formula, space group, case, functional, "near-Fermi-level density of states (DOS, window half-width ≈ 0.2 eV) [states/eV per atom]", strain energy [meV atom⁻¹], axial stress under uniaxial loading (tensile positive) [GPa]
trigonal Ga3AlP2Sb2, #156, uniaxial strain ∥ [11-20]: +1%, r²SCAN, 0.024, 0.772, 1.003